DFT results

Ge6 S1 Se5 (space group P2/m)
functional: DFT (PBE)
ΔH_f: -0.21 eV per atom

Al3 Eu1 Ga1 (space group I-4m2), +2% biaxial strain parallel to (001)
functional: DFT (PBEsol)
ε_zz (z normal to the (001) plane): -1.528 %

CaF2-type PtGa2
functional: PET-MAD-S 1.6 (machine-learned potential)
ΔH_f: -0.63 eV per atom

Mg3 O4 Zn1 (space group Pm-3m), +1% biaxial strain parallel to (001)
functional: HSE06@PBE
calculated minimum direct band gap: 4.732 eV